Computed values

Q: What does r²SCAN give for a neutral Nb vacancy (next to 4 C and 2 N) in Hf4Nb2C3N3 (space group P2/m) (24-atom cell)?
A: The mean radial displacement of the defect's first coordination shell (positive outward) is 0.071 Å and the largest atomic shift in the host crystal is 0.095 Å.

Task: estimate the r²SCAN result for a neutral As vacancy (next to 4 Ga) in Ga5Al3N6As2 (space group P3m1) (48-atom cell).
Answer: mean radial displacement of the defect's first coordination shell (positive outward) -0.397 Å and largest atomic shift in the host crystal 0.433 Å

Q: What does r²SCAN give for a neutral Na-on-Ba antisite in NaBaHgBi (space group F-43m) (32-atom cell)?
A: The mean radial displacement of the defect's first coordination shell (positive outward) is -0.225 Å and the largest atomic shift in the host crystal is 0.336 Å.

Task: estimate the r²SCAN result for the neutral Lu vacancy (V_{Lu}) in C15 Rh₂Lu (calculated in a cell of 24 atoms).
Answer: mean radial displacement of the defect's first coordination shell (positive outward) -0.054 Å and largest atomic shift in the host crystal 0.387 Å

Task: estimate the r²SCAN result for the neutral Ni vacancy (V_{Ni}) (next to 4 Mn, 2 Ni and 6 Pd) in Ni₃Pd₂CoMn₂ (space group #25) (calculated in a cell of 32 atoms).
Answer: mean radial displacement of the defect's first coordination shell (positive outward) -0.011 Å and largest atomic shift in the host crystal 0.084 Å

Task: estimate the r2SCAN+rVV10 result for a neutral Se-on-Te antisite (site 1 of 6) in WMo3Se2Te6 (space group Cm) (24-atom cell).
Answer: mean radial displacement of the defect's first coordination shell (positive outward) -0.042 Å and largest atomic shift in the host crystal 0.043 Å

Task: estimate the r²SCAN result for the neutral Pt vacancy (V_{Pt}) (next to 4 Cu and 4 Pt) in Cu₅Pt₅Ba₂ (space group #47) (calculated in a cell of 24 atoms).
Answer: mean radial displacement of the defect's first coordination shell (positive outward) 0.001 Å and largest atomic shift in the host crystal 0.059 Å

Q: What does r²SCAN give for the neutral Ge vacancy (V_{Ge}) (site 2 of 8) in Sn₃Ge₄ (space group #8) (calculated in a cell of 42 atoms)?
A: The mean radial displacement of the defect's first coordination shell (positive outward) is -0.432 Å and the largest atomic shift in the host crystal is 0.700 Å.

Q: What does HSE06+D3 give for the neutral Hg vacancy (V_{Hg}) (site 2 of 2) in ZrHg₃Se₂Cl₆ (space group #14) (calculated in a cell of 24 atoms)?
A: The mean radial displacement of the defect's first coordination shell (positive outward) is 0.303 Å and the largest atomic shift in the host crystal is 0.479 Å.

Q: What does r²SCAN give for a neutral Bi-on-Ti antisite (14-fold site) in Ti3Bi (space group C2) (32-atom cell)?
A: The mean radial displacement of the defect's first coordination shell (positive outward) is 0.077 Å and the largest atomic shift in the host crystal is 0.398 Å.

Q: What does r²SCAN give for neutral antisite Ga on the Fe sublattice (Ga_{Fe}) (site 3 of 3) in GaCo₄Fe₃ (space group #123) (calculated in a cell of 32 atoms)?
A: The mean radial displacement of the defect's first coordination shell (positive outward) is 0.031 Å and the largest atomic shift in the host crystal is 0.031 Å.

Q: What does r²SCAN give for neutral antisite Ga on the In sublattice (Ga_{In}) (8-fold site) in GaIn₅F₈ (space group #82) (calculated in a cell of 28 atoms)?
A: The mean radial displacement of the defect's first coordination shell (positive outward) is -0.066 Å and the largest atomic shift in the host crystal is 0.154 Å.

Task: estimate the r²SCAN result for the neutral Pt vacancy (V_{Pt}) in Pt₂YLa₂ (space group #127) (calculated in a cell of 30 atoms).
Answer: mean radial displacement of the defect's first coordination shell (positive outward) 0.055 Å and largest atomic shift in the host crystal 0.095 Å

Task: estimate the r²SCAN result for neutral antisite Al on the As sublattice (Al_{As}) (site 1 of 3) in Al₆GaP₄As₃ (space group #160) (calculated in a cell of 42 atoms).
Answer: mean radial displacement of the defect's first coordination shell (positive outward) 0.088 Å and largest atomic shift in the host crystal 0.186 Å

Task: estimate the r²SCAN result for neutral antisite Ga on the Ti sublattice (Ga_{Ti}) in Ga₃Ir₂Ti₃ (space group #189) (calculated in a cell of 24 atoms).
Answer: mean radial displacement of the defect's first coordination shell (positive outward) 0.011 Å and largest atomic shift in the host crystal 0.088 Å

Task: estimate the r²SCAN result for the neutral Ta vacancy (Vac_{Ta}) (next to 4 Ta and 12 V) in AuV₈Ta₃ (space group #156) (calculated in a cell of 36 atoms).
Answer: mean radial displacement of the defect's first coordination shell (positive outward) 0.031 Å and largest atomic shift in the host crystal 0.088 Å